DFT results

Q: What does PBEsol give for tetragonal CsLiCdTe2 (I-4m2, No. 119)?
A: The cell volume per atom is 32.6 A^3/atom.

Task: estimate the PBEsol result for hexagonal GeC (P-6m2, No. 187) ((0001)-plane biaxial strain: -2%).
Answer: calculated band-gap energy 0.30 eV

Q: What does r2SCAN give for CsTl2TaO4 (Cm)?
A: The enthalpy of formation is -2.00 eV atom⁻¹.

Task: estimate the optB88-vdW result for triclinic ZnTiO3 (P-1, No. 2).
Answer: calculated minimum direct band gap 3.128 eV
As measured, ZnTiO3 (R-3) has a band gap of 3.1 eV.

Task: estimate the PBEsol result for tetragonal Sc4ZrC4 (I4/m, No. 87).
Answer: min. optical phonon freq. at Γ (imag. as negative) 179.6 1/cm, ρph(300 K) in the ab plane 77.76 μΩ cm, c-axis resistivity due to electron-phonon scattering at 300 K 42.56 μΩ cm, electron-phonon coupling parameter 0.581 and conduction-electron mean free path at 300 K 2.691 nm

Task: estimate the PBEsol result for In2GaAlAs4 (R3m).
Answer: cell volume per atom 25.4 A^3/atom

Q: What does r2SCAN give for Heusler ZrPd2Al (Fm-3m) (+3% biaxial strain in the (001) plane, other dimensions held)?
A: The min. optical phonon freq. at Γ (imag. as negative) is 37.44 1/cm.

Task: estimate the HSE06 result for triclinic ordered Al0.5In0.5GaS2Se (P1, No. 1).
Answer: enthalpy of formation -0.81 eV atom⁻¹

Task: estimate the optB88-vdW result for Hf4AlSnC2 (P-6m2).
Answer: N(E) within ~0.2 eV of EF 0.311 states/eV per atom

Task: estimate the r2SCAN result for rhombohedral Ti2VC2 (R-3m, No. 166).
Answer: cell volume per atom 11.4 A^3/atom

Task: estimate the r2SCAN+D3(BJ) result for Zn2Y2Cu2As3P (Cm) (remark: doubtful: the gap is so narrow that the bands may be crossed or inverted).
Answer: calculated band-gap energy 0.12 eV

Task: estimate the r2SCAN result for orthorhombic RhAsS (Pca21, No. 29).
Answer: cell volume per atom 16.3 A^3/atom

Q: What does evGW@r2SCAN give for tetragonal ordered NaAl0.5Ga0.5S2 (I-4, No. 82)?
A: The calculated minimum direct band gap is 5.575 eV.

Q: What does PBEsol give for tetragonal K2CdSnS4 (I-42m, No. 121) (under 3 GPa)?
A: The min. optical phonon freq. at Γ (imag. as negative) is 69.48 1/cm, the average ε∞ is 5.589, the n∞ (orientational average) is 2.364 and the optical birefringence (extraordinary minus ordinary) is 0.315.

Q: What does PET-MAD-S 1.6 (machine-learned potential) give for tetragonal CaCu2InS4 (I-42m, No. 121)?
A: The cell volume per atom is 20.3 A^3/atom.

Q: What does PET-OMAD-S (machine-learned potential) give for orthorhombic Zr4CN (Cmmm, No. 65) ((010) in-plane biaxial strain of +2%, no out-of-plane cell relaxation)?
A: The elastic strain energy is 15.48 meV/atom and the direction-averaged in-plane stress σip (positive for tension) is 7.447 GPa.